Simulation summary

| crystal | space group | method | heat of formation [eV/atom] |
|---|---|---|---|
| orthorhombic Sr2AlO2N | Pnma | hybrid DFT (HSE06) | -2.22 |
| Ba2Zn2As2O | P-4m2 | r2SCAN+rVV10 | -1.37 |
| MgInAsTe | P3m1 | r2SCAN+rVV10 | -0.64 |
| monoclinic Li8Zn4Al2VSbS16 | P2 | r2SCAN+rVV10 | -1.14 |
| Mg4ThN4 | I4/m | DFT (r2SCAN) | -1.10 |
| triclinic Hf31RuO64 | P1 | DFT (r2SCAN) | -3.69 |
| rhombohedral SrCa2CdO4 | R-3m | DFT (r2SCAN) | -2.65 |
| Hf10Ga3PbSnC6 | P3m1 | DFT (PBEsol) | -0.80 |
| triclinic PdIn14Ge6S28 | P-1 | r2SCANh | -0.56 |
| σ-W2Os | - | DFT (r2SCAN) | 0.01 |
| orthorhombic Sc2SiSb | Cmcm | DFT (r2SCAN) | -0.90 |
| orthorhombic Be13Se15 | Pmmn | r2SCAN+rVV10 | -0.84 |